{"formula": "(101)-oriented α-cristobalite SiO2 with 4.9 single surface silanol groups per square nanometer", "case": "etch step (*O)2SiF2 + CF4(g) → (*O)SiF3 + *OCF3 (CF4 breaking the Si-O back bond; once the site has reacted with 1 HF), lateral cell size: 1.63 nm²", "xc": "HSE06-D3(BJ)//r²SCAN+rVV10", "remark": "not checked against measurements", "adsorption energy E_ads before reaction (negative = exothermic) [eV]": -0.15, "relative energy of the product (separated reactants = 0) [eV]": 0.40, "E(product) − E(separated reactants) at the best site found [eV]": 0.25}